DFT results

Task: estimate the PBEsol+D3(BJ) result for BaCu$_2$SiS$_4$ (I-42m, no. 121).
Answer: volume 19.4 Å³ per atom

Q: What does AM05 give for TiCoIrSn (I-4m2, no. 119)?
A: The energy of formation is -0.49 eV per atom.

Q: What does SevenNet-l3i5 (machine-learned potential) give for Na$_3$PS$_3$ (R3m, no. 160)?
A: The lowest optical phonon at the zone centre (negative if imaginary) is 57.43 cm⁻¹.

Task: estimate the GGA-PBEsol result for Cd4Zn2SeS3Te2 (C2).
Answer: shear modulus (Hill average) 17.60 GPa, Young's modulus (Hill average) 47.78 GPa, highest zone-centre vibration of the computed cell 285.4 cm⁻¹, energy of mixing from Cd2ZnS2Te and Cd2ZnSe2Te in the I-4m2 structure 1.550 meV/atom, Poisson's ratio (Hill average) 0.357 and longitudinal speed of sound in a polycrystal 3.843 km/s

Q: What does rVV10 give for TiRe$_3$S$_5$Te$_3$ (P3m1, no. 156)?
A: The calculated band gap is 0.00 eV.

Task: estimate the r²SCAN result for BeZn$_2$S$_3$ (Imm2, no. 44) (remark: doubtful).
Answer: mean electron mass 0.25 electron masses

Q: What does r²SCAN give for MgCdO$_2$ (R-3m, no. 166)?
A: The calculated smallest direct gap is 2.457 eV.

Q: What does r2SCAN+SOC give for Lu2S2Te (Immm)?
A: The calculated band gap is 1.94 eV.

Q: What does PBE0+SOC give for BaAg2S2 (P-3m1)?
A: The calculated smallest direct gap is 2.702 eV.

Q: What does optB88-vdW give for Sn$_5$GeSi$_3$C (Cm, no. 8) (at 0.5 gigapascals)?
A: The volume is 25.8 Å³ per atom.

Task: estimate the HISS result for VMoF$_6$ (R-3, no. 148) (+1.5% [11-20] uniaxial strain) (remark: without LO-TO splitting).
Answer: top optical phonon 660 cm⁻¹

Task: estimate the HSE result for TiY3N4 (Pm).
Answer: calculated band gap 0.00 eV